{"compound": "AlTiO₃", "space_group": "Pnma", "method": "PBEsol+SOC", "net magnetic moment μ [μB/atom]": 0.20}
{"compound": "NiPt₄", "space_group": "I4/m", "method": "DFT (r2SCAN)", "net magnetic moment μ [μB/atom]": 0.50}
{"compound": "CoFe₂", "space_group": "I4/mmm", "method": "DFT (r2SCAN)", "net magnetic moment μ [μB/atom]": 2.48}
{"compound": "L12 Ni₃Pt (111)", "system": "6.2 Å film", "method": "DFT-LDA", "net magnetic moment μ [μB/atom]": 0.63}